Calculated properties

Calculations on F6Li2Ru (P42/mnm) with r²SCAN and HSE06 yield an ωLO,max of 674 cm⁻¹.